Simulation summary

* WAs2 (C2/m, monoclinic), substitutional Y impurity at the W site, 1 out of 12: r²SCAN+SOC (remark: doubtful: it includes the strain energy of another functional's geometry) substitution energy E_sub -1.70 eV
* Na2CdSTe (P3m1), Hg substituting for Cd, 1 in 9: GGA-PBEsol substitution energy E_sub 0.56 eV
* Hf4Ir3Cu (Pmm2), Zn substituting for Cu, 1 in 4: optB88-vdW (remark: doubtful: it includes the strain energy of another functional's geometry) substitution energy E_sub -0.16 eV
* H2P2ZrO6, substitutional F impurity at the O site in a sheet, 1 out of 18: HSE substitution energy E_sub 2.56 eV
* SnInO4 (I-4m2, tetragonal), substitutional Ga impurity at the Sn site, 1 out of 5: r²SCAN substitution energy E_sub 2.06 eV
* ScRhGaAl4 (P4/mmm), Cd substituting for Al, 1 in 16: r²SCAN substitution energy E_sub 0.82 eV
* In5Ga3Te2Se6 (P1, triclinic), substitutional Sn impurity at the In site (site 1 of 5), 1 out of 10: r²SCAN+D3(BJ) substitution energy E_sub 1.42 eV
* BeZn5S3Se3 (Cm, monoclinic), substitutional Br impurity at the S site (site 2 of 3), 1 out of 9: PET-OMat-S (machine-learned potential) substitution energy E_sub 0.85 eV
* Mg3Pd2AuGa3 (P-62m, hexagonal), substitutional Cu impurity at the Mg site, 1 out of 9: r²SCAN (remark: doubtful) substitution energy E_sub 1.10 eV
* γ-MoC (P-6m2), P substituting for C, 1 in 18: BLYP (remark: doubtful: it includes the strain energy of another functional's geometry) substitution energy E_sub 0.76 eV
* Mg2LaZnP3 (P63/mmc, hexagonal), substitutional As impurity at the P site (3-fold site), 1 out of 18: r²SCAN substitution energy E_sub 0.06 eV
* SrCaRu2O6 (Amm2, orthorhombic), substitutional Cl impurity at the O site (site 2 of 4), 1 out of 18: r²SCAN substitution energy E_sub 2.68 eV
* ScZrGa4 (F-43m, cubic), substitutional W impurity at the Zr site, 1 out of 4: r²SCAN substitution energy E_sub 2.74 eV
* Ag4Cu3Al (R3m), Pd substituting for Ag (site 1 of 4), 1 in 16: vdW-DF3-opt1 (remark: doubtful: it includes the strain energy of another functional's geometry) substitution energy E_sub -0.44 eV
* LaPd4Al (Cmmm), Ba substituting for La, 1 in 6: r²SCAN+SOC (remark: doubtful: it includes the strain energy of another functional's geometry) substitution energy E_sub 1.22 eV
* Mg2C3 (C2/m, monoclinic), substitutional N impurity at the C site (5-fold site), 1 out of 36: r²SCAN substitution energy E_sub -0.06 eV